Computed values

revTPSS run on W2Ni in I4/mcm, tetragonal finished: density of states within about 0.2 eV of the Fermi level = 1.017 states/eV per atom
r2SCAN run on ordered Cs0.25K0.75Cl in Cmmm, orthorhombic, +4.5% biaxial strain in the (010) plane finished: energy relative to the unstrained cell = 16.00 meV/atom, mean in-plane stress, positive in tension = 1.449 GPa
r2SCAN run on orthorhombic LaScO3 in Pnma, orthorhombic, +0.8% biaxial strain in the (001) plane (remark: without LO-TO splitting) finished: highest zone-center phonon frequency = 659 cm-1
PET-OMAD-S (machine-learned potential) run on SrIr3Ga2 in P6/mmm finished: volume = 17.4 Å³/atom
r2SCAN run on TiSn in P63/mmc, hexagonal finished: density = 6.221 g/cm³, mean distance to the nearest neighbour = 2.813 Å, lattice constant a = 3.916 Å, lattice constant c = 6.696 Å, mean distance from the Sn site to its 6 nearest neighbours = 2.813 Å
TM run on Sr2Rh in Fm-3m finished: volume = 32.0 Å³/atom
PET-MAD-S 1.6+D3(BJ) (machine-learned potential) run on In4AlGaP2As4 in Cm, monoclinic, -1.5% biaxial strain in the (001) plane finished: energy relative to the unstrained cell = 4.934 meV/atom, mean in-plane stress, positive in tension = -2.111 GPa
PBEsol run on In4B3Sb3As4 in R3m, rhombohedral finished: density of states within about 0.4 eV of the Fermi level = 0.316 states/eV per atom
PBEsol run on Mg6HfO8 in Fm-3m, cubic (remark: doubtful) finished: hole mass (harmonic mean over directions) = 1.916 m_e
r2SCAN run on chalcopyrite Ga0.5Al0.5P finished: volume = 20.4 Å³/atom
MS1 run on Rb3Sc2AlSb3H3 in R3 finished: volume = 31.0 Å³/atom
MACE-MPA-0 (machine-learned potential) run on KPtO6I in P312, trigonal finished: formation energy = -0.90 eV/atom